Simulation summary

a-InGaZnO₄ obtained at a quenching rate of 3 K ps⁻¹, Ga atom (bonded to 4 O; 3.33 Å from the defect) at an O vacancy holding one H (charge +1; as H on metal; the missing O was bonded to 2 In and 1 Ga; nearest metals Ga at 1.9 Å, In at 2.0 Å, In at 2.4 Å, Ga at 3.3 Å and Zn at 3.4 Å) / LAK on r2SCAN geometries (remark: such values missed their lab check; a learned potential made the glass) / quadrupole coupling C_Q of ⁷¹Ga: -15.6 MHz